Simulation summary

| Formula | Space group | Functional | Vzz at the Cu nucleus [×10²¹ V/m²] | Quadrupole asymmetry parameter for copper | Absolute value of the nuclear quadrupole coupling constant of copper [MHz] | Frequency of the uppermost Cu NQR line [MHz] | Vzz at the O nucleus [×10²¹ V/m²] | Quadrupole asymmetry parameter for oxygen |
|---|---|---|---|---|---|---|---|---|
| BiCu6O8 | Fm-3m | r²SCAN+U | -3.87 | 0.13 | 20.6 | 10.3 | -4.63 | 0.29 |